DFT results

Q: What does DFT-r2SCAN give for Cu diffusion by exchange with a vacancy in OsAl (space group Pm$\bar{3}$m, no. 221) (substitutional on the Os site, paired with V_Os) (remark: not checked against measurements; an upper bound; activation energies built on it missed their lab check)?
A: The migration barrier (in all three dimensions) is 3.08 eV and the top of the highest hop in which the guest moves (above the lowest guest-vacancy pair) is 2.04 eV.

Task: estimate the DFT-r2SCAN result for a Ga atom (bonded to 5 O; 3.40 Å from the defect) at an O vacancy (charge 0; the missing O was bonded to 2 In and 1 Ga; nearest metals Ga at 1.5 Å, In at 1.8 Å, In at 2.3 Å, Ga at 3.4 Å and Ga at 3.4 Å) in amorphous In-Ga-O with In:Ga = 1:2 (remark: such values missed their lab check; a learned potential made the glass).
Answer: quadrupole coupling C_Q of ⁷¹Ga 26.8 MHz and field-gradient asymmetry η 0.74

Task: estimate the r²SCAN+rVV10 on rescaled r²SCAN geometries result for B$_{\mathrm{i}}$ migration in Au (space group Fm$\bar{3}$m, no. 225) (remark: the same calculation in r2SCAN missed its lab check on diffusivities).
Answer: migration barrier for diffusion in three dimensions (without zero-point energy) 0.65 eV and migration barrier for diffusion in three dimensions (with zero-point energy from r2SCAN) 0.64 eV

Q: What does RPBE on rescaled rev-vdW-DF2 geometries give for H in place of one Si atom 3.4 Å below the Si/Ti-terminated TiSi(210) surface (axes b < c < a, H sits at the side of the vacancy, whose formation is included) (remark: the same calculation in rev-vdW-DF2 missed its lab check on pure metals)?
A: The substitution energy (H taken from gaseous ½ H2, Si returned to solid Si) is 1.84 eV and the segregation energy (from the like site 5.0 Å deep, negative if this site is favored) is -0.03 eV.

Task: estimate the r²SCAN+rVV10//rev-vdW-DF2 result for the reaction Ni(CH2CHCH2)(Cp)* → Ni(CH2CCH2)(Cp)* + H* on Ni-terminated δ-Ni2Si(100) (axes b < a < c) precovered with 22.9 Ni per nm² (slab area 1.05 × 10⁻¹⁴ cm² per cell) (remark: the same calculation in rev-vdW-DF2 missed its lab check on clean surfaces' barriers; may include the slab's own magnetism; the program warned about an electronic state).
Answer: energy of the transition state relative to the gas-phase reactant -3.01 eV and energy of the transition state less that on the clean surface, both relative to the gas -0.96 eV

Task: estimate the DFT-HSE06 result for Al on Ge's site in alpha-quartz GeO2 (space group P3121) (net spin 1 μB at charge 0 and 0 μB at charge -1) (remark: such energies were too low in their lab check).
Answer: vertical emission energy if radiative (electron capture at charge 0) 2.80 eV, vertical photoionization energy (electron release from charge -1) 4.92 eV, vertical emission energy if radiative (hole capture at charge -1) 0.66 eV and vertical photoionization energy (hole release from charge 0) 2.79 eV

Task: estimate the r²SCAN+rVV10 result for the band of the umbrella of CH3 bonded to C (one mode per cell) at the reacting site before the step Et* → CH2=CH2* + H* (earlier: Et is adsorbed alone) on clean Ru(0001) (computational cell 1.0 nm² in area) (remark: such values missed their lab check in r2SCAN+rVV10).
Answer: harmonic wavenumber 1377 cm-1 and harmonic wavenumber with D in place of H 1075 cm-1

Q: What does HSE06 on r²SCAN geometries give for an O atom (bonded to 4 In; 3.76 Å from the defect) at an O vacancy (charge +2; the missing O was bonded to 1 In and 3 Zn; nearest metals Zn at 2.2 Å, In at 2.2 Å, Zn at 2.3 Å, Zn at 2.3 Å and In at 2.8 Å) in amorphous In-Ga-Zn oxide (In:Ga:Zn = 5:1:3) (remark: such values missed their lab check; a learned potential made the glass)?
A: The quadrupole coupling C_Q of ¹⁷O is 2.41 MHz.

Q: What does DFT-r2SCAN give for a complex of a N-on-C substitution and a P-on-Si substitution in 4H-SiC (space group P6$_3$mc, no. 186) (4H polytype, charge 0, Cs symmetry, local vibrational mode: the highest of 3, mostly of atoms other than the defect's P and N, in a phonon gap)?
A: The share of the mode's kinetic energy (on a C 1.80 Å from the defect's P, the higher in share of 2 such) is 0.36, the share of the mode's kinetic energy (on a C 1.80 Å from the defect's P, the lower in share of 2 such) is 0.25, the share of the mode's kinetic energy (on a Si 2.51 Å from the defect's P) is 0.08, the share of the mode's kinetic energy (on a Si 2.52 Å from the defect's P) is 0.05 and the share of the mode's kinetic energy (on the defect's P) is 0.04.

Task: estimate the DFT-HSE06 result for a complex of a Ga-on-Al substitution and a H interstitial defect in corundum (Al$_2$O$_3$) (total magnetic moment 0 μB for q = +1 and 1 μB for q = 0, metastable configuration at q = 0) (remark: one charge is never the lowest (negative U); from an extrapolated curve; such barriers missed their lab check, and real ones can be far lower).
Answer: classical capture barrier from the configuration-coordinate curves (electron capture at charge +1) 0.06 eV and Marcus capture barrier (electron capture at charge +1) 0.06 eV

Q: What does DFT-r2SCAN give for an O atom (bonded to 1 In, 1 Ga and 2 Zn; 3.28 Å from the defect) at an O vacancy with one H 2.7 Å away (charge -1; as H on metal; the missing O was bonded to 2 In and 1 Zn; the metals nearest to the vacant site are Zn at 1.7 Å, In at 1.7 Å, In at 2.3 Å, Zn at 3.2 Å and In at 3.3 Å) in InGaZnO$_4$ in a low-density amorphous state at 5.53 g/cm³ (remark: not checked against measurements; a learned potential made the glass; metals trap two of the electrons, and in HSE06 such forms are almost never as stable as charge +1; without the cell's charged background, about 0.2 eV higher per unit of positive charge; with the core hole its sign may differ)?
A: The initial-state O 1s binding-energy shift (relative to its element's mean in the defect-free film) is 0.45 eV and the initial-state O 1s binding-energy shift (relative to the same atom without the defect) is -0.24 eV.

Task: estimate the DFT-r2SCAN result for an O atom (bonded to 1 In and 3 Zn; 3.75 Å from the defect) at an O vacancy holding one H (charge +1; as H on metal; the missing O was bonded to 1 In and 3 Zn; nearest metals Zn at 2.0 Å, In at 2.2 Å, Zn at 2.3 Å, In at 3.0 Å and Zn at 3.1 Å) in amorphous In-Zn-O with In:Zn = 1:1 (remark: such values missed their lab check; a learned potential made the glass; includes a lasting rearrangement of the glass).
Answer: quadrupole coupling C_Q of ¹⁷O 2.07 MHz and field-gradient asymmetry η 0.42